Calculated properties

monoclinic Al2 As4 Sr3 (C2/c) ((100)-plane biaxial strain: -0.75%) was studied in HSE, where its calculated smallest direct gap equals 1.782 eV.

Within DD-PBE0+SOC, HgP2 (Pna21) is found to have a calculated smallest direct gap of 1.751 eV.

Within HSE, monoclinic ordered Rb0.25K0.5Na0.25Br (P2/m) ((001)-plane biaxial strain: +3%) is found to have a calculated smallest direct gap of 5.166 eV.

Within HSE, trigonal ordered Sc0.5In0.5N (P3m1) is found to have a calculated smallest direct gap of 2.438 eV.

orthorhombic Cu2 Hg1 Se2 Te2 Zr1 (Fmm2) ((100)-plane biaxial strain: +1%) was studied in GGA-PBEsol, where its calculated smallest direct gap equals 0.403 eV.

InGaAlN3 (P63mc) was studied in HSE, where its calculated smallest direct gap equals 2.096 eV.

orthorhombic As1 Cd1 P1 Si1 (I212121) was studied in HSE, where its calculated smallest direct gap equals 1.881 eV.

Within r²SCAN, monoclinic Ag2 Hg1 S3 Se1 Sn1 (Cm) (-1% uniaxial deformation along [010]) is found to have a calculated smallest direct gap of 0.197 eV.

GeSi3 (I-42d) (-1.5% uniaxial strain along [100]) was studied in LDA, where its calculated smallest direct gap equals 0.452 eV.

orthorhombic ordered Ga0.2Al0.8P0.4As0.6 (Imm2) was studied in HSE, where its calculated smallest direct gap equals 2.229 eV.

Within HSE, Cd4Zn2STe5 (P3m1) is found to have a calculated smallest direct gap of 1.032 eV and a hole mass (harmonic mean over directions) of 0.279 m_e.

monoclinic Mg1 Pb3 Se6 Sn2 (C2/m) (4 GPa) was studied in EV93, where its calculated smallest direct gap equals 0.262 eV.